Computed values

r²SCAN run on orthorhombic MgPSe (space group #31) finished: density of states N(E) averaged over approximately EF ± 0.2 eV = 0.338 states/eV per atom, direction-averaged Drude plasma frequency = 3.311 eV, product of resistivity and electron mean free path, averaged over directions = 26.82 10⁻¹⁶ Ω m²
optB88-vdW run on trigonal In2AgSn2 (space group #164) finished: density of states N(E) averaged over approximately EF ± 0.2 eV = 0.431 states/eV per atom
AM05 run on rhombohedral BaNiCu2 (space group #160) finished: density of states N(E) averaged over approximately EF ± 0.2 eV = 0.556 states/eV per atom, mean Fermi velocity ⟨vF⟩ = 4.741 10⁵ m/s
GGA-PBEsol run on hexagonal WCo5 (space group #189), in the unit cell of CuCo5 finished: density of states N(E) averaged over approximately EF ± 0.2 eV = 1.058 states/eV per atom, spin polarization P close to the Fermi level = -20.29 %, maximum local spin moment = 0.795 μB
r2SCAN+SOC run on tetragonal CaRu2GeAs (space group #107), (100) plane strained biaxially by +1% finished: density of states N(E) averaged over approximately EF ± 0.2 eV = 0.518 states/eV per atom, elastic strain energy = 2.183 meV per atom, mean biaxial stress (tension positive) = 1.896 GPa
GGA-PBEsol run on hexagonal Ti3Ru2CoAl3 (space group #189) finished: density of states N(E) averaged over approximately EF ± 0.2 eV = 0.712 states/eV per atom, shear modulus (VRH average) = 62.19 GPa, Hill Young's modulus EH = 166.6 GPa, second-order elastic constant C11 = 262.7 GPa, second-order elastic constant C12 = 148.1 GPa, second-order elastic constant C13 = 127.4 GPa
HSE run on Cu2Si (space group R-3m) finished: density of states N(E) averaged over approximately EF ± 0.2 eV = 0.189 states/eV per atom, shear modulus (VRH average) = 35.46 GPa, Hill Young's modulus EH = 96.88 GPa, second-order elastic constant C11 = 175.8 GPa, second-order elastic constant C12 = 100.6 GPa, second-order elastic constant C13 = 78.61 GPa
TM run on HfIr2Ga (space group I4/mmm) finished: density of states N(E) averaged over approximately EF ± 0.2 eV = 0.218 states/eV per atom, mean Fermi velocity ⟨vF⟩ = 8.873 10⁵ m/s